First-principles data

AlInZn₂O₅ in P6₃/mmc was studied in GGA-PBEsol, where its volume equals 11.4 Å³ per atom.